Calculated properties

Q: What does r²SCAN+rVV10 give for Rb4Y3UTe8 [R-3m]?
A: The net magnetic moment μ is 0.19 μB per atom.

Task: estimate the r²SCAN+rVV10 result for Tl3Y2AcSe6 [C2/m].
Answer: calculated E$_{gap}$ 1.65 eV